Calculated properties

(Al,Sc):Hf₀.₅Zr₀.₅O₂, tetragonal P42/nmc, 3.12% Al plus 3.12% Sc cation-site substitution with compensating vacancies on 1.56% of O sites, stress-free, one quasi-random Hf15Zr15AlScO63 cell
functional: HSE06 on r²SCAN+rVV10 geometries
remark: the same calculation in r2SCAN+rVV10 missed its lab check
total energy relative to the ferroelectric orthorhombic phase (Pca21): 24.3 meV per formula unit

Y,P co-doped antipolar orthorhombic Pbca Hf₀.₅Zr₀.₅O₂ with 6.25% Y and 6.25% P on the cation sites, stress-free, one quasi-random Hf14Zr14Y2P2O64 cell
functional: HSE06 on r²SCAN+rVV10 geometries
remark: not checked against measurements
total energy relative to the ferroelectric orthorhombic phase (Pca21): 19.5 meV per formula unit

Hf₀.₇₅Zr₀.₂₅O₂ in the antipolar Pbca structure with a cation-site Ti doping level of 3.12%, stress-free, one quasi-random Hf23Zr8TiO64 cell
functional: r2SCAN
remark: not checked against measurements
total energy relative to the ferroelectric orthorhombic phase (Pca21): -13.6 meV per formula unit

t-Hf₀.₇₅Zr₀.₂₅O₂:Ga (P42/nmc) with 6.25% Ga on the cation sublattice and 1.56% charge-compensating V_O on the O sublattice, stress-free, one quasi-random Hf23Zr7Ga2O63 cell
functional: PBEsol
remark: the same calculation in r2SCAN+rVV10 missed its lab check; the tetragonal cell is distorted, and is tetragonal only on average
total energy relative to the ferroelectric orthorhombic phase (Pca21): 11.9 meV per formula unit